First-principles data

bilayer of GaSe-type In2SSe (S-In-In-Se from the bottom) on InSe in AbbA CbbC stacking, bottom-up stacking notation, uppercase anions, strained into a commensurate 1×1 cell / LDA (remark: not checked against measurements) / energy relative to AbbA BaaB stacking -6.70 meV per unit cell / vertical separation between the closest atomic planes of neighboring layers 2.741 Å / out-of-plane potential difference (top minus bottom, in vacuum) 131.4 mV / interlayer shear phonon frequency with the layers treated as rigid 16.9 cm⁻¹ / LB mode frequency (rigid-layer approximation) 23.8 cm⁻¹
bilayer of GaSe-type GaInSe2 (Se-Ga-In-Se from the bottom) on GaSe-type GaInSe2 (Se-In-Ga-Se from the bottom) in AbbA CbbC stacking, bottom-up stacking notation, uppercase anions / optB86b-vdW (remark: not checked against measurements; sensitive to the choice of valence shells) / energy relative to AbbA BaaB stacking -9.19 meV per unit cell / vertical separation between the closest atomic planes of neighboring layers 3.066 Å